Computed values

Ni5V(PO4)6 (R3) / r2SCAN+U / average QTAIM charge of Ni 1.51 e / average QTAIM charge of V 2.45 e / average QTAIM charge of P 3.89 e / average QTAIM charge of O -1.39 e
InZn₃Ba₄ (I4/mmm) / r²SCAN / spectral position of the reflectivity minimum 400 nm / minimum reflectance of the dip 49 %
Ga₈CoY₂ (P4/mmm) / r²SCAN / average QTAIM charge of Y 1.48 e / average QTAIM charge of Co -0.56 e / average QTAIM charge of Ga -0.30 e
HgHf₂ (I4/mmm) / r²SCAN / average Bader volume per Hf atom 18.3 Å³ / average Bader volume per Hg atom 26.1 Å³
ZnO (F-43m) / r²SCAN / band-gap shift per unit pressure 9.5 meV/GPa / calculated volumetric deformation potential of the energy gap -1.43 eV / calculated rate of change of the minimum vertical gap with the natural logarithm of volume -1.43 eV / bulk modulus −V(∂P/∂V) 150 GPa [measured: ZnO (wurtzite, P63mc): pressure slope of the gap = 23.6 meV/GPa (powder, A-exciton ground state, micron-size particles, optical absorption), bulk modulus = 139.4 GPa]
Nb₂La₃N₆ (I4/mmm) / r²SCAN / imaginary part of the interband dielectric function at 0.5 eV 0.81 / imaginary part of the interband dielectric function at 0.75 eV 0.60 / imaginary part of the interband dielectric function at 1 eV 2.6 / imaginary part of the interband dielectric function at 1.25 eV 3.3 / imaginary part of the interband dielectric function at 1.5 eV 2.1 / imaginary part of the interband dielectric function at 2 eV 1.3
Zn₂La₂O₅ (Pnma) / r²SCAN / electron effective mass 0.47 m_e
LaMg4Ag2 (P42/mnm) / r²SCAN / modulus of elasticity in shear 22.1 GPa / modulus of elasticity in tension 58.1 GPa / Poisson's ratio (μ) 0.31 / volumetric mass density 4.66 g/cm^3 / bulk modulus −V(∂P/∂V) 51.8 GPa / A_U 0.59